Simulation summary

free pair of neutral nickel and niobium atoms, lowest electronic state found, interaction energy divided by the bare nuclear Coulomb repulsion
functional: scalar-relativistic r²SCAN
remark: not checked against measurements
screening function (2 Å apart): -0.000273

am-InGaZnO₄, O atom (bonded to 1 In, 1 Ga and 2 Zn; 3.04 Å from the defect) at an O vacancy (charge 0; the missing O was bonded to 1 In and 3 Zn; nearest metals Zn at 1.7 Å, Zn at 1.9 Å, In at 2.0 Å, Zn at 2.5 Å and Ga at 3.5 Å)
functional: HSE06 on r²SCAN geometries
remark: such values missed their lab check; a learned potential made the glass; it may ionize in a larger cell
quadrupole coupling C_Q of ¹⁷O: -2.72 MHz